{"compound": "Ba6PtGeBi", "space_group": "P-6, no. 174", "method": "r²SCAN", "ΔH_f [eV/atom]": -0.70}
{"compound": "barium thorate", "space_group": "Pnma, no. 62", "method": "HSE06", "ΔH_f [eV/atom]": -3.45}
{"compound": "SrAuAl4", "space_group": "Cmcm", "method": "r²SCAN", "ΔH_f [eV/atom]": -0.36}
{"compound": "NaSi2N3", "space_group": "Cmc21", "method": "r²SCAN+rVV10", "ΔH_f [eV/atom]": -1.27}
{"compound": "magnesium ruthenium aluminum boride Mg3Ru3Al2B16", "space_group": "P-62m, no. 189", "method": "r²SCAN+rVV10", "ΔH_f [eV/atom]": -0.26}
{"compound": "cubic dititanium carbide", "method": "r²SCAN", "ΔH_f [eV/atom]": -0.75}
{"compound": "palladium telluride Pd3Te2", "space_group": "R32, no. 155", "system": "no spin", "method": "r²SCAN", "ΔH_f [eV/atom]": -0.40}
{"compound": "zinc-blende yttrium nitride", "measured": "YN (Fm-3m): formation enthalpy = -301 kJ/mol, or -1.56 eV/atom (298 K)", "method": "HSE06", "ΔH_f [eV/atom]": -1.52}
{"compound": "Ge3Se2", "space_group": "P-3m1, no. 164", "method": "HSE06", "ΔH_f [eV/atom]": -0.09}
{"compound": "KBa7Fe2Ti3Nb3O24", "space_group": "P3m1, no. 156", "method": "r²SCAN+U", "ΔH_f [eV/atom]": -3.09}
{"compound": "Cr4AlSiB4", "space_group": "P2/m, no. 10", "method": "r²SCAN", "ΔH_f [eV/atom]": -0.36}
{"compound": "Zn2SeS", "space_group": "R3m, no. 160", "method": "r²SCAN+rVV10", "ΔH_f [eV/atom]": -0.89}
{"compound": "V2O5", "space_group": "P4/nmm", "measured": "V2O5 (orthorhombic, Pmmn): formation enthalpy = -1551 kJ/mol (298 K)", "method": "HSE06", "ΔH_f [eV/atom]": -2.32}
{"compound": "lutetium titanium tantalum oxide LuTiTaO6", "space_group": "Pna21, no. 33", "method": "HSE06", "ΔH_f [eV/atom]": -3.30}
{"compound": "Sm3AlGeS7", "space_group": "P63, no. 173", "method": "HSE06", "ΔH_f [eV/atom]": -1.73}
{"compound": "nickel indium phosphide Ni2InP", "space_group": "Pmmn, no. 59", "method": "PBEsol", "ΔH_f [eV/atom]": -0.45}
{"compound": "thallium bismuth indium sulfide Tl2BiInS4", "space_group": "R-3m, no. 166", "method": "r²SCAN", "ΔH_f [eV/atom]": -0.58}
{"compound": "pilsenite (Bi4Te3)", "space_group": "R-3m, no. 166", "method": "optB86b-vdW", "ΔH_f [eV/atom]": -0.17}
{"compound": "bismuth aluminum telluride BiAl2Te4", "space_group": "P4/nnc, no. 126", "method": "r²SCAN", "ΔH_f [eV/atom]": -0.49}
{"compound": "Zn2AsI", "space_group": "Pna21, no. 33", "method": "r²SCAN+rVV10", "ΔH_f [eV/atom]": -0.38}
{"compound": "K2TeSe", "space_group": "Pnma, no. 62", "method": "HSE06+D3", "ΔH_f [eV/atom]": -1.06}
{"compound": "NaCaIn4N4", "space_group": "P2/m", "method": "r²SCAN+rVV10", "ΔH_f [eV/atom]": -0.30}
{"compound": "palladium boride Pd5B2", "space_group": "C2/c, no. 15", "measured": "formation enthalpy = -179.3 kJ/mol, or -0.2655 eV/atom (Mn5C2 type)", "method": "r²SCAN", "ΔH_f [eV/atom]": -0.26}
{"compound": "Nb4C3Br2", "space_group": "P-3m1, no. 164", "method": "vdW-DF3-opt2", "ΔH_f [eV/atom]": -0.71}
{"compound": "yttrium disilicide", "space_group": "Cmmm, no. 65", "method": "r²SCAN", "ΔH_f [eV/atom]": -0.56}
{"compound": "CuPdTe2I", "space_group": "Pnma, no. 62", "method": "r²SCAN", "ΔH_f [eV/atom]": -0.23}
{"compound": "Cs3TlCu4Ge4Se12", "space_group": "P4cc, no. 103", "method": "HSE06", "ΔH_f [eV/atom]": -0.59}
{"compound": "BaPb2Co3Ge3O12", "space_group": "P63, no. 173", "method": "r²SCAN+U", "ΔH_f [eV/atom]": -1.78}
{"compound": "B9C2N9", "space_group": "R3m", "method": "r²SCAN", "ΔH_f [eV/atom]": -1.15}
{"compound": "Mg7Be5Si6O24", "space_group": "P1, no. 1", "method": "r²SCAN", "ΔH_f [eV/atom]": -3.02}
{"compound": "Na3Li(CN2)2", "space_group": "R-3", "method": "r²SCAN", "ΔH_f [eV/atom]": -0.58}
{"compound": "thorium phosphide Th4P3", "space_group": "Pm-3m, no. 221", "method": "r²SCAN", "ΔH_f [eV/atom]": -1.32}